Simulation summary

- hexagonal Cu₆PdGe (space group P6̄m2): hybrid DFT (HSE06) computed bandgap 0.00 eV